1. hexagonal TaN (space group P-62m), titanium impurity atoms dissolved, element-rich limits at μi = μi(pure element) or where a vacancy formation energy reaches zero, other compounds neglected: RPBE on r2SCAN geometries (remark: the same calculation in r2SCAN missed its lab check; may not be converged with the cell's size; this route is in doubt) equilibrium activation energy of diffusion by Ta vacancies, from its most stable site (Ta-rich) 5.99 eV, equilibrium activation energy of diffusion by Ta vacancies, from its most stable site (N-rich) 4.03 eV
2. the gas-phase dissociative ionization e⁻ + Ti(OMe)4(SMe2) → Ti(OMe)4 + Me2S⁺ + 2 e⁻: r2SCAN-D4//ωB97X-D3(BJ) (remark: not checked against measurements) thermochemical threshold energy at 0 K 8.71 eV
3. reaction Al(iPr-amd)(CH3)* → Al(iPr-amd)* + CH3* on Al/Cu-terminated θ-CuAl2(101), iPr-amd: N,N'-diisopropylacetamidinate: harmonic transition-state theory on optB88-vdW//rev-vdW-DF2 (remark: the same calculation in rev-vdW-DF2 missed its lab check on barriers) log10 of the forward rate constant in s⁻¹ (200 °C) 6.6, log10 of the forward rate constant in s⁻¹ (300 °C) 7.9, log10 of the forward rate constant in s⁻¹ (400 °C) 8.7, log10 of the backward rate constant in s⁻¹ (300 °C, per site at unit coverages) 10.2
4. the gas-phase protolysis Ru(acac)3 + HI → Ru(acac)2I + Hacac, Hacac: acetylacetone (enol), acac: acetylacetonate: transition-state theory with Eckart tunneling on r2SCAN-D4//ωB97X-D3(BJ) (remark: the same calculation in ωB97M-V missed its lab check on rates) log10 of the rate constant in cm³ molecule⁻¹ s⁻¹ (100 °C, high-pressure limit) -22.5, log10 of the rate constant in cm³ molecule⁻¹ s⁻¹ (200 °C, high-pressure limit) -20.8, log10 of the rate constant in cm³ molecule⁻¹ s⁻¹ (300 °C, high-pressure limit) -19.6, log10 of the rate constant in cm³ molecule⁻¹ s⁻¹ (400 °C, high-pressure limit) -18.8
5. zincblende SiGe (space group F-43m), P_Ge-O_i complex, chemically ordered alloy, defect charge 0, total spin 1/2, approximate point group Cs: HSE06 (remark: this charge is never the stable one; probably depends on the cell's size; sensitive to the k-mesh) net spin on all the Ge atoms 0.28 electrons, net spin on all the O atoms 0.03 electrons, net spin on all the P atoms 0.12 electrons, net spin on all the Si atoms 0.57 electrons
6. amorphous In2O3 with an amorphous HfO2 overlayer, O vacancy with added S (charge +6; 2.2 Å into the amorphous HfO2 from the interface; nearest its centre are S at 0.0 Å, O at 1.5 Å and O at 1.5 Å) in a stack: PBEsol on HSE06 geometries (remark: atoms' shifts narrowly missed their lab check; one small model of the interface; includes a wider rearrangement of the stack) initial-state O 1s binding-energy shift caused by the defect (mean over 2 atoms 1.5 Å from the defect's centre, the lower in value of 2 sorts there) 2.72 eV, initial-state O 1s binding-energy shift caused by the defect (one atom 1.5 Å from the defect's centre, the higher in value of 2 sorts there) 3.05 eV, initial-state In 3d binding-energy shift caused by the defect (one atom 2.7 Å from the defect's centre) 1.04 eV, initial-state O 1s binding-energy shift caused by the defect (one atom 2.9 Å from the defect's centre) 0.74 eV, initial-state O 1s binding-energy shift caused by the defect (one atom 3.0 Å from the defect's centre) 0.87 eV, initial-state Hf 4f binding-energy shift caused by the defect (one atom 3.1 Å from the defect's centre, the lower in value of 2 sorts there) 0.79 eV
7. unsupported 6-cation-layer ZrO2 (101) slab cleaved from the tetragonal P42/nmc phase, Miller indices referred to a 3.6 × 3.6 × 5.2 Å cell, 2 H2O adsorbed per 45 Å² surface cell on each side: r2SCAN+rVV10 (remark: not checked against measurements) mean bond length of O bound to 3 cations (at the surface) 2.15 Å, mean bond length of O bound to 4 cations (at the surface) 2.26 Å, mean bond length of OH bound to 1 cation (at the surface) 2.01 Å, mean bond length of OH bound to 3 cations (at the surface) 2.35 Å
8. amorphous Si28B6P4O75 (BPSG, 3 B : 2 P : 14 Si), reaction Si-O + HCl → Si-Cl + H-O of one molecule with one Si-O bond, for cleavage of one 1.61 Å bond selected for a low transition-state energy, where the attacked Si has 4 O neighbors and the departing O has 2 Si neighbors, with an Si–O–Si angle of 140°: r2SCAN+rVV10 (remark: this method missed its lab check on reaction energies; the glass is a bond-switching model; the attacked bond doesn't fully break) reaction energy (from the free gas and the empty glass, negative if favourable) 0.52 eV